DFT results

## CH2N* → CH2* + N* on Co/Si-terminated CoSi2(110)
RPBE//rev-vdW-DF2 results
activation barrier relative to the adsorbed reactant: 1.50 eV

## reaction Ir(acac)(CO)2* → Ir(acac)(CO)* + CO* on Ir(100), acac: acetylacetonate
r2SCAN+rVV10//rev-vdW-DF2 results
remark: the same calculation in rev-vdW-DF2 missed its lab check; the barrier may be too low, as DFT didn't follow the whole path; it probably has a faster way to split
activation barrier relative to the adsorbed reactant: 0.09 eV
saddle-point energy with respect to the gaseous reactant: -4.01 eV

## elementary step SiClF2* → SiClF* + F* on the Si-terminated ZrSi2(021) surface, axes c < a < b
rev-vdW-DF2 results
remark: this method missed its lab check
activation barrier relative to the adsorbed reactant: 0.92 eV

## decomposition of adsorbed CHCHCCHCHCHC to adsorbed CCHCHCHC and adsorbed C2H2 on the Rh(100) surface
rev-vdW-DF2 results
remark: this method missed its lab check
activation barrier relative to the adsorbed reactant: 1.15 eV